First-principles data

Within HSE06 hybrid DFT, the N_C–Sn_C center in cubic diamond (C) (charge 0, spin 1/2, about Cs symmetry, nucleus: C with 4 C at 1.53 to 1.55 Å, 2.35 Å from the atom with the most spin) is found to have a principal ¹³C hyperfine value (smallest in size) of 12.7 MHz, a principal ¹³C hyperfine value (middle in size) of 13.4 MHz, a principal ¹³C hyperfine value (largest in size) of 17.5 MHz and a core-polarization part of the isotropic ¹³C hyperfine coupling of -0.81 MHz.

Within HSE06 on r2SCAN geometries, an In atom (bonded to 6 O; 3.94 Å from the defect) at interstitial H (charge -1; as H on metal; nearest metals Zn at 1.6 Å, In at 2.3 Å, In at 2.6 Å, Zn at 3.7 Å and Ga at 3.7 Å) in amorphous In-Ga-Zn-O (In:Ga:Zn = 3:1:1) (remark: such values missed their lab check, which had only other elements; a learned potential made the glass; usually not the lowest form at this charge; includes a lasting rearrangement of the glass) is found to have a quadrupole coupling C_Q of ¹¹⁵In of -119 MHz.

The Zr_Si–Zr_Si center in α-quartz SiO2 (most stable geometry for each charge state) was studied in DD-r2SCAN (remark: the pair may not be bound; not checked against measurements), where its transition level above valence band (+1/0) equals 2.62 eV.

An O atom (neighbours In at 2.07 Å (which has 5 O), In at 2.13 Å (5 O), In at 2.15 Å (6 O)) in amorphous In-Zn oxide (In:Zn = 2:1) (defect-free, quenched sample 3, 1 eV broadening, energy scale calibrated to ZnO's measured peak) was studied in LAK with a full core hole on r2SCAN geometries (remark: such values missed their lab check; a learned potential made the glass), where its onset of the O K-edge absorption (where the cross-section reaches 0.25 Mb) equals 531.20 eV, its centroid of the O K-edge absorption (over 528 to 548 eV) equals 538.37 eV, its peak energy of the O K-edge absorption (1st of 3 peaks) equals 533.0 eV, its peak energy of the O K-edge absorption (2nd of 3 peaks) equals 538.3 eV and its peak energy of the O K-edge absorption (3rd of 3 peaks) equals 547.1 eV.

Within DD-PBE0 on HSE06 geometries, Ru on Ga's site in wurtzite GaN [P63mc] (charge +2, spin 1/2, about Cs symmetry, nucleus: Ga with 4 N at 1.93 to 2.03 Å, 3.26 Å from the atom with the most spin) (remark: the isotropic part lacks core polarization) is found to have an isotropic ⁶⁹Ga hyperfine coupling a of 11.0 MHz and an axial ⁶⁹Ga hyperfine coupling b (A∥ = a + 2b) of 6.51 MHz.

A Si atom (in H8NSi3; bonded to 2 H and N, and to Cl of the surface) of reacted trisilylamine (split into ClH8NSi3 (with Cl from the slab, with no bond to the surface) and H (on Ge)) on Si0.5Ge0.5(100)-(2×1), with one Cl on each dimer atom (coverage 0.82 per nm²) was studied in r2SCAN ΔSCF on r2SCAN+rVV10 geometries (remark: not checked against measurements; one random arrangement of the alloy; other products may be lower), where its core-level Si 2p3/2 binding-energy shift (relative to Si bonded to 3 H and N in gaseous SiH3(NSi2H6)) equals 0.02 eV, its initial-state part of the Si 2p3/2 shift (relative to Si bonded to 3 H and N in gaseous SiH3(NSi2H6)) equals 1.12 eV and its final-state (screening) part of the Si 2p3/2 shift (relative to Si bonded to 3 H and N in gaseous SiH3(NSi2H6)) equals -1.10 eV.

Within HSE06 hybrid DFT, C_Si near the nitrided SiO2/4H-SiC(11-20) interface (interface 1, 2.3 Å inside the 4H-SiC) (remark: one site in one model; shallow levels aren't counted) is found to have a stable charge across the gap of 4H-SiC of 0.00 e.

Within DD-r2SCAN, Hf_Al in 2H-AlN (net magnetization 0 μB (q = +1), 1 μB (q = 0)) (remark: such values missed their lab check) is found to have a vertical emission energy if radiative (electron capture at charge +1) of 0.33 eV, a vertical photoionization energy (electron release from charge 0) of 2.38 eV, a vertical emission energy if radiative (hole capture at charge 0) of 4.27 eV and a vertical photoionization energy (hole release from charge +1) of 6.31 eV.

Within HSE06 hybrid DFT, an N vacancy with added 2 H near the interface of pseudomorphic Al0.25Ga0.75N on GaN(0001) (1.6 Å into the GaN from interface 1, the Ga face, (0001), of GaN against Al0.25Ga0.75N) (remark: one site in one model) is found to have a net spin moment (charge state +1) of 0.00 μB.

Within PBEsol on HSE06 geometries, Sr on Hf's site next to Sr on Hf's site in HfO2 [Pca21] (charge 0, spin 1, about C1 symmetry, nucleus: Hf with 7 O at 2.02 to 2.27 Å, 4.01 Å from the atom with the most spin) (remark: the electron may be partly the host's own) is found to have a net spin on the atom (in its Voronoi cell) of 0.011 electrons.

Within HSE06 (relaxed in HSE06), interstitial H in amorphous In2O3 (in cells of 150 atoms) (mean over sites, Fermi level at the conduction band minimum, against ½H2) (remark: a learned potential made the glass; not checked against measurements; some of its traps are shallow in r2SCAN, and may ionise in a larger cell) is found to have a formation energy (charge -1) of 1.29 eV.

the formation of HfN* and F* from adsorbed HfNF on (100)-oriented HfN with Hf/N surface termination was studied in optB88-vdW//rev-vdW-DF2 (remark: the same calculation in rev-vdW-DF2 missed its lab check), where its activation barrier from the adsorbed reactant equals 1.10 eV.

gaseous Be2Cl4 in the saturated vapor over solid BeCl2 (framework structure, space group I41/acd, 16 formula units per primitive cell) was studied in rev-vdW-DF2 (remark: this method missed its lab check on differences between like compounds; melting and decomposition are ignored; this functional's sublimation energies depend on the pseudopotentials), where its mole fraction (at the temperature where the vapor pressure is 1 Torr) equals 0.13.

Within harmonic transition-state theory on rev-vdW-DF2, Al(CH3)2Cl* dissociation into Al(CH3)2* and Cl* on Al-terminated Al3Ta(110) with 8.6 preadsorbed C atoms per nm² (supercell area of 1.4 nm²) (remark: this method missed its lab check on clean surfaces' barriers; the surface itself rearranges; an adsorbed state may be short-lived; it may split as it lands; the layer has a lower arrangement that the search missed; may include a further rebuilding of the surface; further bonds break past the saddle) is found to have a log10 of the forward rate constant in s⁻¹ (200 °C) of 8.3, a log10 of the forward rate constant in s⁻¹ (300 °C) of 9.1 and a log10 of the forward rate constant in s⁻¹ (400 °C) of 9.7.

Within PBEsol on HSE06 geometries, the Be_B–V_B center in hexagonal BN (at the measured lattice, charge -1, spin 1/2, about C1 symmetry, nucleus: N with 2 B at 1.39 to 1.41 Å, with the most spin) is found to have an isotropic ¹⁴N hyperfine coupling a of 51.9 MHz, an axial ¹⁴N hyperfine coupling b (A∥ = a + 2b) of 36.4 MHz, a quadrupole coupling eQVzz/h of ¹⁴N of 3.94 MHz and a net spin on the atom (in its Voronoi cell) of 0.740 electrons.

Cd on Si's site in 4H-SiC [P63mc] (4H polytype, charge +1, spin 3/2, on the hexagonal site of Si, about C3v symmetry, nucleus: Cd with 4 C at 2.17 to 2.18 Å, part of the defect, 2.17 Å from the atom with the most spin) was studied in HSE06 hybrid DFT, where its net spin on the atom (in its Voronoi cell) equals 0.227 electrons, its net s spin on the atom (in its PAW sphere) equals -0.035 electrons, its net p spin on the atom (in its PAW sphere) equals 0.220 electrons, its net d spin on the atom (in its PAW sphere) equals 0.087 electrons and its net f spin on the atom (in its PAW sphere) equals 0.009 electrons.